Simulation summary

formula, symmetry, case, functional, r²SCAN BTE mode-averaged phonon linewidth normalized by frequency at 300 K with mass substitution on one element [%], off-diagonal share of the phonon thermal conductivity at 300 K from r2SCAN Boltzmann transport with one atomic species assigned a different mass [%], four-phonon scattering fraction for heat-carrying modes at 300 K from the Boltzmann transport equation with r2SCAN and an altered atomic mass for one element [%], "mean free path Λ_50 at which the normalized cumulative κ_lat reaches 0.5 (r²SCAN BTE, one element's mass modified, T = 300 K) [nm]"
YWN2, Pnma, "temperature: 300, mass of: W, mass: 96.0", "Boltzmann equation in r2SCAN, with W's mass set to 96", 0.49, 0.66, 2.3, 64.9
actinium neptunium oxide (Ac6NpO12), R-3, "temperature: 300, grain: 50, mass of: Ac, mass: 164.9", "Boltzmann equation in r2SCAN, with Ac's mass set to 164.9", 2.15, 8.16, 4.2, 47.9